DFT results

With PET-OMat-S (machine-learned potential), we obtain for Ca₈Zn₃Ag in P422, #89 a bulk modulus of 26 GPa.
Calculations on TaRuN₂ in P321, #150 with SG4 yield a ΔE_f of -0.33 eV/atom.
Calculations on MgBe₃Se₄ in P4̄3m, #215 with SOGGA yield a bulk modulus of 71 GPa.
Calculations on TaCu₂ in Fmmm, #69 with PET-OMat-S (machine-learned potential) yield a bulk modulus of 153 GPa.
Calculations on ScNi in Pm3̄m, #221 with LDA (remark: without LO-TO splitting) yield a highest Γ-point phonon frequency of 203 1/cm.
Calculations on TiRuNiAl in F-43m (on the lattice of TiRuRhAl) with LDA yield a near-Fermi-level density of states (DOS, window half-width ≈ 0.2 eV) of 0.749 states/eV per atom, an average Fermi velocity of 3.258 10⁵ m/s and a max. atomic spin moment m_s of 0.000 Bohr magnetons.
With SOGGA, we obtain for MgCrO₂ in P4/mmm, #123 (remark: not the ground state; without LO-TO splitting) a highest Γ-point phonon frequency of 451 1/cm.
Calculations on AlSiS₃ in P3̄1m, #162 with rev-vdW-DF2 yield a ΔE_f of -0.95 eV/atom.